* rhombohedral bismuth ferrite (space group R3c, #161): DFT-LDA ΔE_f -1.4 eV per atom
* L12 Mn3Ir (space group Pm-3m, #221): revTPSS ΔE_f -0.2 eV per atom